DFT results

Formula, Symmetry, Method, Effective hole mass parallel to the ab plane [m_e], Hole effective mass along the c axis [m_e]
Ag2BeSe4Sn, I-42m, r²SCAN+rVV10, 0.66, 0.68